formula	symmetry	case	functional	remark	E_surf [J m⁻²]
SrLaPt2P2	P-3m1	(11-20) surface, 6.2 Å film	GGA-PBEsol	-	1.3
NiRu2Y3(101) surface	P4/mmm	9.6 Å film	r2SCAN+rVV10	-	2.1
Au3BiSn2(010) surface	P2_1/m	4.2 Å film	HSE	doubtful: it includes the strain energy of another functional's geometry	0.4
IrOY3(100) surface	Cmcm	3.7 Å film	HSE	doubtful: it includes the strain energy of another functional's geometry	0.8
BaClNSr(11-20) surface	R3m	11.8 Å film	HSE12s	doubtful: it includes the strain energy of another functional's geometry	0.6
AlAs3In2(100) surface	C2	12.6 Å film	GGA-PBEsol	-	0.7
IrMgSc2(110) surface	P4/mmm	13.2 Å film	r²SCAN	-	1.1
Au3Mn(100) surface	I4/mmm	8.0 Å film	GGA-PBEsol	-	1.4